| formula | space group | system | theory | result |
|---|---|---|---|---|
| hafnium silicate | Cmmm, no. 65 | -3% biaxial strain in the (001) plane, other dimensions held | PBE | mean distance to the nearest neighbour 1.822 Å; shortest distance from Hf to its first shell of neighbours 2.020 Å; longest distance from Hf to its first shell of neighbours 2.041 Å |
| Ta2SiSe2 | - | atomically thin sheet, on the lattice of Ta2SiS2 | PBEsol | mean distance to the nearest neighbour 2.537 Å; height between the outermost atoms 6.219 Å; mean distance from the Se site to its 3 nearest neighbours 2.625 Å |
| CuGe2SnO5 | P3m1, no. 156 | +1.5% uniaxial strain along [1-100], other dimensions held | rev-vdW-DF2 | mean distance to the nearest neighbour 2.022 Å; shortest distance from Sn to its first shell of neighbours 2.100 Å; longest distance from Sn to its first shell of neighbours 2.134 Å |
| Pb2SnSe3 | P-3m1, no. 164 | on the lattice of Pb2SnS3 | PBEsol | mean distance to the nearest neighbour 2.911 Å; mean distance from the Se site to its 6 nearest neighbours 2.923 Å |
| BaSb2 | P21/m | +2.4% uniaxial strain along [001], other dimensions held | PBEsol | mean distance to the nearest neighbour 3.122 Å; shortest distance from Sb to its first shell of neighbours 2.910 Å; longest distance from Sb to its first shell of neighbours 2.937 Å |
| In3GaSe4 | - | sheet, +1% biaxial strain in its plane | PBEsol | mean distance to the nearest neighbour 2.553 Å; height between the outermost atoms 5.340 Å; shortest distance from In to its first shell of neighbours 2.627 Å; longest distance from In to its first shell of neighbours 2.758 Å |
| NbSnSe4 | - | atomically thin sheet | PBEsol | mean distance to the nearest neighbour 2.612 Å; height between the outermost atoms 3.150 Å; lattice constant a 3.573 Å; lattice constant b 6.724 Å; mean distance from the Nb site to its 6 nearest neighbours 2.595 Å |
| CsBiO2 | C2/c | on the lattice of RbBiO2 | PBE | mean distance to the nearest neighbour 2.308 Å; mean distance from the Cs site to its 6 nearest neighbours 3.035 Å |
| PbHg2Zn2S5 | Imm2, no. 44 | on the lattice of CdHg2Zn2S5 | r²SCAN | mean distance to the nearest neighbour 2.397 Å; mean distance from the Pb site to its 4 nearest neighbours 2.756 Å |
| TiSSe | C2/m, no. 12 | on the lattice of HfSSe | PBE+D3(BJ) | mean distance to the nearest neighbour 2.484 Å; mean distance from the Ti site to its 6 nearest neighbours 2.537 Å |
| aluminum niobate | Cmmm, no. 65 | +2% biaxial strain in the (001) plane, other dimensions held | PBE | mean distance to the nearest neighbour 1.979 Å; shortest distance from Nb to its first shell of neighbours 2.000 Å; longest distance from Nb to its first shell of neighbours 2.019 Å |
| CaTiB4C4 | P4/m | -3% biaxial strain in the (001) plane, other dimensions held | PBEsol | mean distance to the nearest neighbour 1.669 Å; shortest distance from C to its first shell of neighbours 1.458 Å; longest distance from C to its first shell of neighbours 1.570 Å |
| ordered Cd0.5Zn0.5Cl2 | - | atomically thin sheet, +2% biaxial strain in its plane | PBE | mean distance to the nearest neighbour 2.532 Å; height between the outermost atoms 2.900 Å; shortest distance from Cd to its first shell of neighbours 2.657 Å; longest distance from Cd to its first shell of neighbours 2.736 Å |
| BaAl2TiO6 | P4/mmm | on the lattice of BaAl2HfO6 | PBE | mean distance to the nearest neighbour 2.012 Å; mean distance from the Ti site to its 12 nearest neighbours 2.532 Å |
| cobalt antimony sulfide | P213, no. 198 | -2.4% biaxial strain in the (001) plane, other dimensions held | PBEsol | mean distance to the nearest neighbour 2.303 Å; shortest distance from S to its first shell of neighbours 2.230 Å; longest distance from S to its first shell of neighbours 2.500 Å |
| magnesium selenate | Cmcm, no. 63 | on the lattice of MnSeO4 | PBEsol | mean distance to the nearest neighbour 1.718 Å; mean distance from the Mg site to its 6 nearest neighbours 2.153 Å |
| ordered Ta0.5Nb0.5As0.5P0.5 | Imm2, no. 44 | +6.75% shear strain between [001] and [010] | PBEsol | mean distance to the nearest neighbour 2.528 Å; shortest distance from Nb to its first shell of neighbours 2.518 Å; longest distance from Nb to its first shell of neighbours 2.604 Å |
| ZrNbN2 | P3m1, no. 156 | +6.75% shear strain between [11-20] and [1-100] | PBE | mean distance to the nearest neighbour 2.199 Å; shortest distance from Nb to its first shell of neighbours 2.171 Å; longest distance from Nb to its first shell of neighbours 2.291 Å |
| Zr2MoN3 | P-3m1, no. 164 | -2.4% uniaxial strain along [0001], other dimensions held | PBEsol | mean distance to the nearest neighbour 2.197 Å; shortest distance from Zr to its first shell of neighbours 2.206 Å; longest distance from Zr to its first shell of neighbours 2.256 Å |
| lead titanate | Pm-3m, no. 221 | on the lattice of PbSnO3 | PBEsol | mean distance to the nearest neighbour 2.208 Å; mean distance from the Ti site to its 6 nearest neighbours 2.039 Å |
| ZrSn3Se8 | R-3m | on the lattice of ZrSn3S8 | PBEsol | mean distance to the nearest neighbour 2.661 Å; mean distance from the Se site to its 3 nearest neighbours 2.677 Å |
| orthorhombic SiSe2 | Ibam | +1% biaxial strain in the (100) plane, other dimensions held | r2SCAN+D3(BJ) | mean distance to the nearest neighbour 2.285 Å; shortest distance from Si to its first shell of neighbours 2.285 Å; longest distance from Si to its first shell of neighbours 2.285 Å |
| SrRuO3 | Imma | +3% shear strain between [010] and [100] | PBEsol | mean distance to the nearest neighbour 2.074 Å; shortest distance from Sr to its first shell of neighbours 2.458 Å; longest distance from Sr to its first shell of neighbours 2.672 Å |
| Sn2CdSeTe2 | P3m1, no. 156 | on the lattice of Sn2GeSeTe2 | PBEsol | mean distance to the nearest neighbour 2.988 Å; mean distance from the Cd site to its 6 nearest neighbours 2.940 Å |